W2O4(PO4) [P212121] by r2SCAN meta-GGA → bulk modulus 108 GPa
GaSiO3 [No. 162] by r2SCAN meta-GGA → lattice thermal conductivity in its best direction at 600 K by the Boltzmann equation in r2SCAN 19.52 W/(m K)
ordered GeSe0.25S0.75 [No. 2] by r2SCAN+D4 → lattice thermal conductivity in r2SCAN with dispersion forces at 300 K in the best direction 7.5 W/(m K)
Sr2SiO4 [Cmc21] by r2SCAN0 → electronic permittivity 3.34, lowest optical vibration at Γ -317 cm⁻¹, highest vibration at Γ, with the longitudinal shift 965 cm⁻¹
Heusler Co2TiAl by r2SCAN meta-GGA → volume 12.3 Å³ per atom
Pt4Ag7 [No. 8] by r2SCAN meta-GGA → density 14.14 g/cm³, energy above competing phases 36 meV/atom, cohesive energy 3.92 eV/atom, states at Fermi level 0.38 per eV per atom
BaBe13 [No. 226] by DFT (PBEsol) → density 2.89 g/cm³, energy above competing phases 25 meV/atom, states at Fermi level 0.13 per eV per atom
CaPbO3 (calcium metaplumbate) [No. 62] by HSE06 hybrid DFT → calculated band gap 1.71 eV
CuMnTiS4(110) surface [No. 74] by r2SCAN meta-GGA → surface energy 0.48 J/m²
TaMoTe4 [No. 31] by r2SCAN+rVV10 → shear modulus 21 GPa, Young's modulus 56 GPa
KIrSi [P4/nmm] by r2SCAN meta-GGA → resistivity at 300 K of a square wire 8 nm wide in r2SCAN 55.6 μΩ cm
Cu8Al [No. 139] by isotropic Eliashberg theory in r2SCAN → superconducting temperature by isotropic Eliashberg theory 0.0 K